Crystal; Case; Functional; Remark; Result
a-InGaZnO4 at a low density of 5.24 g/cm³; "nearest metal to an H on metal at an O vacancy holding one H (charge -1; with two electrons trapped on metals)"; LAK on r2SCAN geometries; "such values missed their lab check; a learned potential made the glass; some sites may ionize in a larger cell; some sites include a lasting rearrangement of the glass; most sites are probably less stable than at charge +1"; "average magnitude of C_Q(⁷¹Ga) over 15 such Ga sites 17.6 MHz; smallest magnitude of the ⁷¹Ga quadrupole coupling constant C_Q over 15 sites where the metal is Ga 8.8 MHz; max abs(C_Q) of ⁷¹Ga for 15 sites with Ga as that atom 30.6 MHz; 1σ width of the distribution of ⁷¹Ga quadrupolar coupling magnitudes C_Q over 15 sites where that atom is gallium 6.8 MHz; size of the quadrupole coupling C_Q of ⁷¹Ga (mean over the 12 sites where it's bonded to 3 O and 1 H) 18.5 MHz; size of the quadrupole coupling C_Q of ⁷¹Ga (mean over the 3 sites where it's bonded to 4 O and 1 H) 13.9 MHz"
amorphous SiO2 surface with 4.1 OH groups per nm²; band of the antisymmetric Si-O stretch of O bonded to two Si (one mode per cell) at the reacting site after the step O-SiHCl2* + H2O → O-SiHCl(OH)* + HCl (earlier: SiHCl3 binds at O-H and loses Cl as HCl), supercell cross-section 1.5 nm²; DFT (PBEsol); "not checked against measurements; one small patch, and a learned potential made the glass; the product may have lower forms"; IR intensity per cell with the field normal to the surface 280 km/mol